With MACE-MPA-0+D3(BJ) (machine-learned potential), we obtain for Tl8TeS3Se4 in P3m1 an atomic volume of 31.0 Å³/atom.